Computed values

## BaAg$_2$GeTe$_3$Se (P1, No. 1)
HSE06 hybrid DFT results
calculated energy band gap: 0.2 eV

## Sr$_3$EuIrO$_6$ (R$\bar{3}$c, No. 167)
HSE06 hybrid DFT results
calculated energy band gap: 1.6 eV

## K5AmO6 (C2/m)
HSE06 hybrid DFT results
calculated energy band gap: 2.1 eV

## lutetium oxyiodide (P4/nmm, No. 129)
HSE06 hybrid DFT results
calculated energy band gap: 4.2 eV